When the Hg_{Si} defect in beta-Si3N4 (charge -1, spin 1/2, about Cs symmetry, nucleus: Hg with 4 N at 2.07 to 2.16 Å, part of the defect, 2.16 Å from the atom with the most spin) is calculated with DFT-HSE06 (remark: the isotropic part lacks core polarization), the ¹⁹⁹Hg hyperfine tensor eigenvalue of smallest absolute value is -709 MHz, the intermediate-magnitude principal value of the ¹⁹⁹Hg hyperfine tensor is -1133 MHz and the ¹⁹⁹Hg principal hyperfine constant A3 (largest in magnitude) is -1206 MHz.